Computed values

crystal & case & theory & remark & core-level Si 2p3/2 binding energy (from the vacuum level of the adsorbate-free surface, calibrated to one measured line) [eV] & core-level Si 2p3/2 binding-energy shift (relative to the substrate's own line) [eV] \\
\hline
clean Si$_{0.5}$Ge$_{0.5}$(100)-p(2×2) with buckled dimers & surface Si atom (bonded to 2 Ge, and to 2 O of the adsorbate; 1.2 Å below the adsorbate-free surface's top heavy atom) beside reacted O2 (split into O (on Si) and O (on Ge and Si)), areal coverage of 0.82 per square nanometer & PBEsol ΔSCF on r²SCAN+rVV10 geometries & one random arrangement of the alloy; other products may be lower & 105.66 & 1.37 \\
Si(100)-(2×1), with one OH and one H on each dimer, and every OH on the same side of the row & surface Si atom (bonded to 3 Si, and to F of the adsorbate; 2.9 Å below the adsorbate-free surface's top heavy atom) beside reacted SF4 (split into F2S (with no bond to the surface) and 2 × F (on Si)), coverage 0.85 per nm² & HSE06 ΔSCF on r²SCAN+rVV10 geometries & its lab check passed, but had no case like this; the surface is metastable, as it has a lower form; other products may be lower & 104.72 & 1.04 \\